Sn4HgCd3Se4 in P3m1, No. 156
functional: LDA
remark: doubtful: it includes the strain energy of another functional's geometry
energy of mixing ΔE_mix (reference states: HgSnSe and CdSnSe, both in space group P3m1): 1.031 meV per atom